Simulation summary

Q: What does r2SCAN give for CsCl-type IrAl(110) on both sides of 7 atomic planes of Ti-terminated rock-salt TiN(111) (lowest layer named first, shared in-plane supercell holding 6:10:6 surface cells, peak strain 1.3%, angle between close-packed rows across the lower interface 19°, across the upper 19°) (remark: an idealized interface)?
A: The net areal charge density σ_Bader of the lower IrAl is -5.9 e/nm², the areal Bader charge density of the TiN is 11.8 e/nm² and the Bader-partitioned net charge per unit area of the upper IrAl is -5.9 e/nm².

Task: estimate the HSE06 on r2SCAN geometries result for the O atom (of those within 4 Å) whose 1s level changes most at an O vacancy (charge +2) in amorphous indium gallium zinc oxide with an atomic ratio of In:Ga:Zn = 3:1:1 (remark: such values missed their lab check; a learned potential made the glass; some sites aren't minima in HSE06; some sites include a lasting rearrangement of the glass).
Answer: average absolute ¹⁷O quadrupole coupling constant C_Q for 16 sites 4.09 MHz, minimum absolute nuclear quadrupole coupling constant C_Q of oxygen-17 among 16 sites 1.26 MHz, ¹⁷O C_Q magnitude (max of 16 sites) 7.18 MHz, variability (1 SD) in the magnitude of the ¹⁷O QCC (C_Q) across 16 sites 1.74 MHz, mean abs(C_Q) of ¹⁷O bonded to 2 In and 1 Ga (3 sites) 5.87 MHz and size of the quadrupole coupling C_Q of ¹⁷O (mean over the 3 sites where it's bonded to 3 In) 6.00 MHz